## NiIn2AlO6 in R3
LDA results
calculated band gap: 0.00 eV

## CsCdH3 in Pm-3m
PBEsol results
density of states within about 0.2 eV of the Fermi level: 0.087 states/eV per atom